compound & symmetry & method & result \\
\hline
Sc5SeS4 & R-3m & DFT (r2SCAN) & Bader volume averaged over Sc sites 10.9 Å3; Bader volume averaged over Se sites 28.3 Å3; Bader volume averaged over S sites 24.8 Å3 \\
Li4TlBiO6 & C2 & DFT (r2SCAN) & valence-band separation E_v1 − E_v2 0.04 eV \\